DFT results

Crystal & Space group & System & Theory & Remark & Result \\
\hline
Cd3HgSe4 & Pm, No. 6 & biaxially strained by -2.4% in the (100) plane & LDA & - & strain energy 8.974 meV atom⁻¹; mean biaxial stress (tension positive) -2.182 GPa \\
Al2B6N5P3 & P3m1, No. 156 & under uniaxial strain of -2% in the [1-100] direction & PBEsol & - & strain energy 4.157 meV atom⁻¹; applied uniaxial stress (σ > 0 for tension) -7.434 GPa \\
Co4Mn2Pt3 & C2/m, No. 12 & biaxially strained by -1.2% in the (001) plane & r2SCAN & doubtful & strain energy 1.921 meV atom⁻¹; mean biaxial stress (tension positive) -1.567 GPa \\
TaW7 & P4/mmm & +2% biaxial strain in the (100) plane, other dimensions held & GFN1-xTB (tight binding) & - & strain energy 28.55 meV atom⁻¹; mean biaxial stress (tension positive) 12.68 GPa \\
h-BN & P63/mmc, No. 194 & biaxially strained by -4.5% in the (0001) plane, cell otherwise fixed & GFN1-xTB (tight binding) & - & strain energy 145.0 meV atom⁻¹; mean biaxial stress (tension positive) -63.35 GPa \\
IrO4W & I41md, No. 109 & +1.6% uniaxial deformation along [100], cell otherwise fixed & r2SCAN & doubtful & strain energy 3.804 meV atom⁻¹ \\
Cl8Hg2K2Pd & C2/m, No. 12 & biaxially strained by -1.5% in the (100) plane & CHGNet 0.3.0+D3(BJ) (machine-learned potential) & doubtful: it relaxed to a cell whose proportions differ from the given one's by over 8% & strain energy 1.206 meV atom⁻¹; mean biaxial stress (tension positive) -0.510 GPa \\
chalcopyrite AgGaSe2 & - & under +2.25% shear between [110] and [001] & PBEsol & - & strain energy 0.898 meV atom⁻¹; shear stress component 0.518 GPa \\
Co7W & Fm-3m, No. 225 & biaxially strained by +2% in the (001) plane, cell otherwise fixed & EAM (force field) & - & strain energy 10.22 meV atom⁻¹; mean biaxial stress (tension positive) 6.638 GPa \\
In5Te6 & C2/m, No. 12 & biaxially strained by -4.5% in the (010) plane & PET-OMAD-S (machine-learned potential) & - & strain energy 26.16 meV atom⁻¹; mean biaxial stress (tension positive) -3.279 GPa \\
NaLiB2C2 & P-6m2 & +3% uniaxial strain along [0001], other dimensions held & r2SCAN & - & strain energy 4.840 meV atom⁻¹; applied uniaxial stress (σ > 0 for tension) 6.148 GPa \\
Hf4TiS5Se5 & P3m1 & +1% biaxial strain in the (0001) plane & PET-MAD-S 1.6+D3(BJ) (machine-learned potential) & - & strain energy 2.167 meV atom⁻¹; mean biaxial stress (tension positive) 1.453 GPa \\
Heusler Co2FeGe & Fm-3m, No. 225 & biaxially strained by +2% in the (001) plane, cell otherwise fixed & CHGNet 0.3.0 (machine-learned potential) & - & strain energy 10.84 meV atom⁻¹; mean biaxial stress (tension positive) 6.635 GPa \\
Fe3Mn2Ni2 & I4mm, No. 107 & biaxially strained by -2% in the (110) plane & MACE-MPA-0 (machine-learned potential) & - & strain energy 6.204 meV atom⁻¹; mean biaxial stress (tension positive) -4.641 GPa \\
InNb3Ru4 & R-3m, No. 166 & biaxially strained by -0.75% in the (0001) plane & MACE-MPA-0 (machine-learned potential) & - & strain energy 1.822 meV atom⁻¹; mean biaxial stress (tension positive) -2.434 GPa \\
N3Nb2V & R32, No. 155 & +2.4% uniaxial deformation along [1-100], cell otherwise fixed & PET-MAD-S 1.6 (machine-learned potential) & - & strain energy 9.481 meV atom⁻¹; applied uniaxial stress (σ > 0 for tension) 12.30 GPa \\
chalcopyrite CdGeP2 & I-42d, No. 122 & biaxially strained by +4.5% in the (001) plane & LDA & - & strain energy 25.00 meV atom⁻¹; mean biaxial stress (tension positive) 3.874 GPa \\
Bi2Se3 & P31c, No. 159 & biaxially strained by -1% in the (10-10) plane & GFN1-xTB (tight binding) & - & strain energy 1.349 meV atom⁻¹; mean biaxial stress (tension positive) -0.875 GPa \\
TiPdNiAl & P-6m2 & -1% biaxial strain in the (10-10) plane & EAM (force field) & - & strain energy 0.971 meV atom⁻¹; mean biaxial stress (tension positive) -0.986 GPa \\
Al4Hf2Y & I4/mmm, No. 139 & biaxially strained by +0.8% in the (001) plane & BEEF-vdW & - & strain energy 1.560 meV atom⁻¹; mean biaxial stress (tension positive) 1.561 GPa \\
MgO8Zn7 & Cm, No. 8 & biaxially strained by -0.8% in the (100) plane & PET-OMAD-S+D3(BJ) (machine-learned potential) & - & strain energy 0.769 meV atom⁻¹; mean biaxial stress (tension positive) -1.311 GPa \\
ilmenite CdSnO3 & R-3 & +2% uniaxial strain along [11-20] & r2SCAN+D3(BJ)-ATM & - & strain energy 2.909 meV atom⁻¹; applied uniaxial stress (σ > 0 for tension) 3.675 GPa \\
alpha-Al4C4Si & - & under uniaxial strain of -2% in the [0001] direction & r2SCAN & - & strain energy 5.804 meV atom⁻¹; applied uniaxial stress (σ > 0 for tension) -8.364 GPa \\
KNbS3 & Amm2 & -1.2% uniaxial strain along [001] & r2SCAN & doubtful: it relaxed to a cell whose proportions differ from the given one's by over 8% & strain energy 0.280 meV atom⁻¹; applied uniaxial stress (σ > 0 for tension) -0.144 GPa \\
delta-O5PV & - & +2% uniaxial deformation along [001], cell otherwise fixed & PET-MAD-S 1.6 (machine-learned potential) & - & strain energy 3.052 meV atom⁻¹; applied uniaxial stress (σ > 0 for tension) 3.715 GPa \\
Se2Ta & P-6m2, No. 187 & under +3.6% shear between [1-100] and [0001] & r2SCAN+D3(BJ) & doubtful: the cell's symmetry or starting geometry may have kept it from a lower structure & strain energy 1.404 meV atom⁻¹; shear stress component 0.058 GPa \\
Ga6InN7 & R3m, No. 160 & under uniaxial strain of -1.5% in the [1-100] direction & GFN1-xTB (tight binding) & - & strain energy 1.242 meV atom⁻¹; applied uniaxial stress (σ > 0 for tension) -1.988 GPa \\
As3Mg2Ni10P & C2, No. 5 & biaxially strained by +3% in the (010) plane & CHGNet 0.3.0 (machine-learned potential) & - & strain energy 7.663 meV atom⁻¹; mean biaxial stress (tension positive) 2.996 GPa \\
Mo2S2SeTe & - & sheet, +2.4% biaxial strain in its plane & Stillinger-Weber (force field) & - & strain energy 12.47 meV atom⁻¹; average in-plane stress (tensile positive) 2.525 N/m \\
DyPtSb & I-4m2, No. 119 & under uniaxial strain of +1% in the [001] direction & MACE-MPA-0 (machine-learned potential) & - & strain energy 0.890 meV atom⁻¹; applied uniaxial stress (σ > 0 for tension) 1.190 GPa \\
Al5Ni3Pt2 & P2/m, No. 10 & +2.4% uniaxial deformation along [001], cell otherwise fixed & PET-OMat-S (machine-learned potential) & - & strain energy 5.427 meV atom⁻¹; applied uniaxial stress (σ > 0 for tension) 5.352 GPa \\
Ir3CuAl6 & P3m1 & -2% biaxial strain in the (0001) plane & MACE-MPA-0 (machine-learned potential) & - & strain energy 12.37 meV atom⁻¹; mean biaxial stress (tension positive) -6.406 GPa \\